Simulation summary

a-HfO<sub>2</sub> (6.7 OH/nm²), inhibitor layer of acetic acid (bound by AcOH + OH* → C2H3O2* + H2O), 1.19 nm² of surface per supercell; ωB97M-V//r²SCAN+rVV10 (remark: r2SCAN+rVV10 missed its lab check on layers' densities and losses; one patch of a glass that a learned potential made); reaction energy per added molecule (from 5 to 5.9 per nm²): -0.21 eV; reaction energy per added molecule (from 5.9 to 6.7 per nm²): 0.13 eV
bare Cu(111), ordered monolayer of the carboxylic acid C12H24O2 (R-COOH → RCOO* + ½ H2, R = undecyl); BEEF-vdW on rev-vdW-DF2 geometries (remark: not checked against measurements; a small difference, which magnifies errors); reaction energy per added molecule (on going from 3.64 to 4.55 per nm², negative if favourable): -1.0 eV; reaction energy per added molecule (on going from 4.55 to 5.21 per nm², negative if favourable): -0.3 eV